Calculated properties

Experimentally, MgTe (P63mc) has a density of 3.86 g/cm³ (wurtzite, calculated density). Experimentally, MgTe (phase not stated) has a cohesive energy of 132 kcal/mol, or 2.86 eV per atom (four-coordinate structure). wurtzite MgTe in P63mc, No. 186 was studied in r2SCAN+rVV10, where its density equals 3.77 g/cm³, its energy above competing phases equals -493 meV/atom and its cohesive energy equals 3.19 eV/atom.
Zr3Cu3O in Fd-3m was studied in DFT (r2SCAN), where its density equals 7.72 g/cm³, its energy above competing phases equals 52 meV/atom, its cohesive energy equals 5.42 eV/atom and its states at Fermi level equals 0.75 per eV per atom.